Computed values

## alpha-cristobalite SiO2 (101) surface carrying 4.9 × 10¹⁴ single silanols/cm², band of the Si-O stretch of OH bonded to Si (mixed with the motion of the slab's own bonds; bend of OH bonded to Si; the higher in wavenumber of 2 such; one mode per cell) at the reacting site before the step O-MoCl4* + H2O → O-MoCl3(OH)* + HCl (earlier: MoCl5 binds at O-H and loses Cl as HCl), lateral cell size 1.6 nm²
r²SCAN+rVV10 results
remark: such values missed their lab check in r2SCAN+rVV10
harmonic wavenumber: 966 cm-1